transition-state theory on ωB97M-V//r2SCAN+rVV10 with a CCSD(T) cluster correction gives the etch step (*O)SiF3 + Cl(g) → *O• + SiClF3(g) (Cl• breaking the last Si-O back bond, from the Si side; once the site has reacted with 1 HF) on amorphous SiO2 with 4.1 F/nm² (one Si at the site coordinated before the step to F at 1.56, 1.56 and 1.57 Å and O at 1.60 Å, 1.45 nm² simulation cell) (remark: this method missed its lab check on barriers; one patch of a glass that a learned potential made; one site of one small amorphous model; semilocal DFT tends to lower or remove radicals' barriers; the products lie above the transition state; the surface is metastable, as it has a lower form; without the halogen atom's spin-orbit coupling) a log10 of the rate of crossing the barrier in s⁻¹ (from the gas at 1 Torr, per free site, 25 °C) of -19.9, a log10 of the rate of crossing the barrier in s⁻¹ (from the gas at 1 Torr, per free site, 250 °C) of -9.7 and a log10 of the rate of crossing the barrier in s⁻¹ (from the gas at 1 Torr, per free site, 600 °C) of -4.2.

transition-state theory on HSE06-D3(BJ)//r2SCAN+rVV10 with a ωB97M-V cluster correction gives the etch step (*Ge)(*GeF)GeF2 + H2O(g) → (*Ge)GeF2(OH) + *GeHF (H2O breaking the Ge-Ge chain bond; once the site has reacted with 1 F2) on F-terminated Ge(110) (one F per surface Ge atom) (1.36 nm² supercell) (remark: r2SCAN+rVV10 missed its lab check on barriers) a log10 of the rate of crossing the barrier in s⁻¹ (from the gas at 1 Torr, per free site, 25 °C) of -5.6, a log10 of the rate of crossing the barrier in s⁻¹ (from the gas at 1 Torr, per free site, 250 °C) of -2.7, a log10 of the rate of crossing the barrier in s⁻¹ (from the gas at 1 Torr, per free site, 600 °C) of -1.0, a log10 of the rate constant of crossing the barrier in s⁻¹ (from the adsorbed state, 25 °C) of -4.8, a log10 of the rate constant of crossing the barrier in s⁻¹ (from the adsorbed state, 250 °C) of 2.4 and a log10 of the rate constant of crossing the barrier in s⁻¹ (from the adsorbed state, 600 °C) of 6.3.